## monoclinic YSc3In2P2N4 (C2/m)
MACE-MPA-0 (machine-learned potential) results
remark: doubtful: the cell and its end members may not have kept one structure
alloy formation enthalpy from the C2/m parent compounds YSc3In2N6 and YSc3In2P6: 148.7 meV/atom